Simulation summary

## Al(C₂H₅)Cl₂ adsorbed on the Al/Ir termination of IrAl(110)
optB88-vdW//rev-vdW-DF2 results
remark: the same calculation in rev-vdW-DF2 missed its lab check on binding energies
harmonic free energy of adsorption at 10 Pa (200 °C): -0.67 eV
harmonic free energy of adsorption at 10 Pa (300 °C): -0.40 eV
harmonic free energy of adsorption at 10 Pa (400 °C): -0.12 eV

## gaseous Cu(dmae)2, dmae: 2-dimethylaminoethoxo
ωB97M-V//PBE0-D3(BJ) results
ground-state spin multiplicity: 2